Formula & System & Theory & Remark & Change in the interfacial barrier E$_C$ − E$_F$ on ferroelectric switching (P away from minus toward the electrode) [eV] \\
\hline
short-circuited TiN(111)/Hf$_{0.5}$Zr$_{0.5}$O$_2$(001)/TiN(111) capacitor with a polar Pca2_1 film and N-terminated electrodes & 8 cation planes thick, ordered alloy, rock-salt TiN strained to fit the film, abrupt single-domain model, polarization counted from cubic fluorite, with 1 O added for each outermost cation at its top interface, at the bottom electrode & RPBE on r²SCAN+rVV10 geometries & the same calculation in r2SCAN+rVV10 missed its lab check; an electrode reconstructed; sensitive to spin; includes any change in the interface's bonding & -2.12 \\